Calculated properties

YSc2In3N6 [P4mm], P4mm order with 0% unlike pairs by PET-OMAD-S (machine-learned potential) -> energy difference ΔE with respect to the P4mm arrangement having 40% dissimilar-atom pairs -9.116 meV atom⁻¹